formula & symmetry & system & functional & result \\
\hline
InGa$_5$SbAs$_5$ & No. 156 & (0001) biaxial strain, ε$_∥$ = +2%, ε$_⊥$ = 0 & r2SCAN & energy relative to the unstrained cell 8.750 meV/atom; mean in-plane stress, positive in tension 2.868 GPa \\
cubic potassium hexachlorostannate & - & +2% [111] uniaxial strain & PBEsol & energy relative to the unstrained cell 0.569 meV/atom; uniaxial stress, positive in tension 0.425 GPa \\
Zn$_5$SSe$_3$Te & No. 44 & under biaxial strain of +1.5% in the (001) plane & Stillinger-Weber (force field) & energy relative to the unstrained cell 3.733 meV/atom; mean in-plane stress, positive in tension 1.692 GPa \\
wurtzite GaN & P63mc & +3% biaxial strain in the (0001) plane, other dimensions held & RPBE+D3 & energy relative to the unstrained cell 26.91 meV/atom; mean in-plane stress, positive in tension 11.52 GPa \\